| crystal | space group | observed | functional | result |
|---|---|---|---|---|
| ZrTa<sub>3</sub>C<sub>4</sub> | Cmmm | - | r²SCAN | density 12.29 g/cm³; energy above competing phases 0 meV/atom; cohesive energy 8.29 eV/atom; states at Fermi level 0.30 per eV per atom |
| LiCeCu<sub>2</sub>As<sub>2</sub> | P-3m1 | - | r²SCAN | density 6.79 g/cm³; energy above competing phases -23 meV/atom; cohesive energy 4.01 eV/atom; states at Fermi level 0.08 per eV per atom |
| Ti<sub>4</sub>WIr<sub>3</sub> | Im-3m | - | r²SCAN | density 13.18 g/cm³; energy above competing phases 9 meV/atom; cohesive energy 6.80 eV/atom; states at Fermi level 0.60 per eV per atom |
| Ge<sub>2</sub>Se | Cmcm | - | r2SCAN+D4 | density 5.00 g/cm³; energy above competing phases 40 meV/atom; states at Fermi level 0.02 per eV per atom |
| Fe3Pd5 | Cmmm | - | r²SCAN | density 10.30 g/cm³; energy above competing phases 17 meV/atom; cohesive energy 4.44 eV/atom; states at Fermi level 0.61 per eV per atom |
| Pd<sub>3</sub>Zn | I4/mmm | - | r²SCAN | density 10.99 g/cm³; energy above competing phases 24 meV/atom; cohesive energy 3.78 eV/atom; states at Fermi level 0.56 per eV per atom |
| HoFeCo | Imma | - | r²SCAN | density 9.87 g/cm³; energy above competing phases 12 meV/atom; states at Fermi level 0.50 per eV per atom |
| Cu<sub>2</sub>NiTeO<sub>6</sub> | Ibca | - | r2SCAN+U | density 6.25 g/cm³; energy above competing phases 18 meV/atom |
| zinc-blende InAs | F-43m | density 5.66 g/cm³ (300 K), cohesive energy 3.1 eV per atom (298 K) | r2SCAN+rVV10 | density 5.60 g/cm³; energy above competing phases -273 meV/atom; cohesive energy 3.21 eV/atom |
| Magnéli phase V<sub>8</sub>O<sub>15</sub> | - | - | r2SCAN+U | density 4.65 g/cm³; energy above competing phases 3 meV/atom; states at Fermi level 0.06 per eV per atom |
| TaSi15B8P8 | C2 | - | r²SCAN | density 3.16 g/cm³; energy above competing phases 157 meV/atom; cohesive energy 4.96 eV/atom |
| ZrSbSe | Immm | - | r2SCAN+rVV10 | density 6.94 g/cm³; energy above competing phases 16 meV/atom; cohesive energy 4.93 eV/atom; states at Fermi level 0.16 per eV per atom |